{"formula": "HfTi3N4 (hafnium titanium nitride)", "sg": "#139", "case": "(100) surface", "xc": "r²SCAN", "r²SCAN ΔE_ads(H) [eV]": -0.37, "r²SCAN ΔE_ads(S) [eV]": -1.37, "E_ads(H) − E_ads(S) (r2SCAN) [eV]": 1.00}
{"formula": "CdTeI6", "sg": "#146", "xc": "r²SCAN+rVV10", "net magnetic moment μ [μ_B/atom]": 0.0}
{"formula": "MgHgSi2O6", "sg": "#15", "case": "(110) surface", "xc": "r²SCAN", "surface energy σ [J/m^2]": 0.8}
{"formula": "Pb2Pa2O7 (lead protactinium oxide)", "sg": "#227", "case": "(411) surface", "xc": "r²SCAN", "surface energy σ [J/m^2]": 0.8}
{"formula": "Y4Zr3O12", "sg": "P-1", "xc": "r²SCAN", "formation energy [eV per atom]": -3.8}
{"formula": "Ir2MnSi (iridium manganese silicide)", "sg": "#139", "xc": "r²SCAN", "largest atomic magnetic moment [μB]": 3.67, "net magnetization [T]": 0.00, "absolute DOS spin polarization at E_F [%]": 0.00, "E(lowest non-FM order) − E(FM) [meV per magnetic atom]": -14}
{"formula": "Ag-Cd-Al compound Ag3CdAl2", "sg": "#156", "xc": "r²SCAN", "G [GPa]": 36.2, "Young modulus [GPa]": 96.3}
{"formula": "CaSe (calcium selenide)", "sg": "#194", "observed": "CaSe (NaCl structure, Fm-3m): band gap = 3.85 eV (2 K, indirect, X-Gamma); CaSe (NaCl type, Fm-3m): smallest direct gap = 4.9 eV (single crystal, 2 K, direct gap at X point)", "xc": "HSE", "computed smallest direct gap [eV]": 3.49, "computed E_g (with SOC) [eV]": 2.72}
{"formula": "Cu2InAlSe3S", "sg": "P1", "xc": "a learned potential, on slabs that it relaxed and DFT didn't", "⟨γ⟩_Wulff (MLIP-relaxed slabs, not DFT-relaxed) [J/m^2]": 0.60, "area fraction of the dominant facet family in the Wulff shape (MLIP-relaxed slabs, no DFT relaxation) [%]": 17, "flatness of the equilibrium crystal shape from slabs relaxed with a machine-learning potential rather than DFT": 1.01, "elongation of the Wulff polyhedron based on surface slabs relaxed by a machine-learned force field instead of DFT": 1.33, "sphericity of the equilibrium crystal shape from slabs relaxed with a machine-learning potential rather than DFT": 0.91}
{"formula": "Ta5WSb2 (tantalum tungsten antimonide)", "sg": "#123", "xc": "r²SCAN", "computed bandgap energy [eV]": 0.0}
{"formula": "Hf-Co-Cu-Sn compound HfCoCuSn", "sg": "#216", "case": "(110) surface", "xc": "r²SCAN", "vacuum work function [eV]": 4.5}
{"formula": "Ca2YMg2Ge2O8(AsO4)", "sg": "#142", "xc": "r²SCAN", "crystal density [g/cm^3]": 4.46, "energy above the lowest-energy combination of other phases [meV atom⁻¹]": -10, "cohesive energy of the solid [eV per atom]": 5.50}
{"formula": "Nd8Al3N6", "sg": "P-3m1", "xc": "r²SCAN", "volume [Å³/atom]": 19}
{"formula": "CdGa2Al2SiSb6", "sg": "I-42d", "xc": "r²SCAN+rVV10", "net magnetic moment μ [μ_B/atom]": 0.0}
{"formula": "CrNb4V2SiO20", "sg": "P-4", "xc": "r²SCAN+rVV10", "formation energy [eV per atom]": -2.7}
{"formula": "LiReO4 (lithium rhenium oxide)", "sg": "#142", "observed": "LiReO4 (phase not stated): density = 4.61 g/cm³", "xc": "r²SCAN", "crystal density [g/cm^3]": 5.06, "energy above the lowest-energy combination of other phases [meV atom⁻¹]": 23, "cohesive energy of the solid [eV per atom]": 5.39}
{"formula": "KSc9Zr4O2 (potassium scandium zirconium oxide)", "sg": "#187", "xc": "r²SCAN", "incompressibility [GPa]": 69}
{"formula": "Sc2V2C3 (scandium vanadium carbide)", "sg": "#12", "case": "neutral C monovacancy, C-rich growth conditions", "xc": "r²SCAN", "formation energy E_f [eV]": 1.9}
{"formula": "InSiAsO6", "sg": "#163", "xc": "r²SCAN", "G [GPa]": 113, "Young modulus [GPa]": 288}
{"formula": "Re2O7 (rhenium oxide)", "sg": "#36", "xc": "HSE", "computed smallest direct gap [eV]": 3.36}
{"formula": "Sc2B3C", "sg": "#63", "xc": "r²SCAN", "crystal density [g/cm^3]": 3.59, "energy above the lowest-energy combination of other phases [meV atom⁻¹]": 83, "cohesive energy of the solid [eV per atom]": 6.45, "density of states at the Fermi level [per eV per atom]": 0.20}
{"formula": "Ta-Ir compound TaIr2", "sg": "#62", "xc": "DFT-LDA", "G [GPa]": 165, "Young modulus [GPa]": 427}
{"formula": "SmAlO3 perovskite", "case": "(112) surface, against: SiC", "xc": "r²SCAN", "remark": "about 0.5 eV less on a face of like energy; 4f levels left out", "semilocal ionization energy [eV]": 7.24, "electron affinity χ from a semilocal functional [eV]": 1.91}
{"formula": "VTc2Sb (vanadium technetium antimonide)", "sg": "#225", "xc": "r²SCAN+rVV10", "incompressibility [GPa]": 252}
{"formula": "K-Cu-Au compound KCuAu6", "sg": "#12", "xc": "r²SCAN", "crystal density [g/cm^3]": 13.43, "cohesive energy of the solid [eV per atom]": 3.28, "density of states at the Fermi level [per eV per atom]": 0.218}
{"formula": "K-Ba-Pt compound KBa2Pt8", "sg": "#8", "case": "NSP calculation", "xc": "r²SCAN", "crystal density [g/cm^3]": 14.01, "cohesive energy of the solid [eV per atom]": 5.14, "density of states at the Fermi level [per eV per atom]": 0.442}
{"formula": "Na4BeGaGe4O12(OH)", "sg": "#1", "xc": "r²SCAN", "formation energy [eV per atom]": -2.0}
{"formula": "BaSrTe2 (barium strontium telluride)", "sg": "#166", "xc": "r²SCAN+rVV10", "computed bandgap energy [eV]": 1.9}
{"formula": "Ge(SO4)2", "sg": "#14", "xc": "derived from a search for surface states (r²SCAN)", "remark": "may differ on a face or cut of like energy", "surface-to-bulk band gap ratio (semilocal DFT) [%]": 63}
{"formula": "Ta6Au2C3 (tantalum gold carbide)", "sg": "#166", "case": "compare: mixture", "xc": "PBEsol against the same mixture relaxed again", "PBEsol energy relative to the mixture of competing phases [meV atom⁻¹]": 4}
{"formula": "V-Fe-Os-Al compound VFeOsAl", "sg": "#216", "xc": "r²SCAN", "incompressibility [GPa]": 261}
{"formula": "Pd-In-Al compound Pd4InAl", "sg": "#31", "xc": "r²SCAN+rVV10", "volume [Å³/atom]": 15}